Simulation summary

VZnSi2O6 (C2/c) | r2SCAN+U | electron band mass: 0.50 m_0
ordered YSb0.25As0.5P0.25 (P2/m) | r2SCAN+rVV10 | EFG tensor eigenvalue Vzz for Sb: -1.08 ×10²¹ V/m² | (Vxx − Vyy)/Vzz at the Sb site: 0.85 | Sb quadrupolar coupling constant CQ (absolute value): 14.2 MHz | highest NQR transition frequency for Sb: 3.85 MHz | EFG tensor eigenvalue Vzz for P: 0.30 ×10²¹ V/m² | (Vxx − Vyy)/Vzz at the P site: 0.81